Simulation summary

Q: What does ωB97M-V//ωB97X-D3(BJ) give for gaseous AuBr (name: gold monobromide)?
A: The Au 6s share of the extra electron's orbital in the relaxed anion is 64 %, the Br 4p share of the extra electron's orbital in the relaxed anion is 20 %, the share of the extra electron's orbital in the relaxed anion that lies outside the free atoms' occupied shells is 9 % and the root-mean-square radius of the extra electron's orbital in the relaxed anion is 2.2 Å.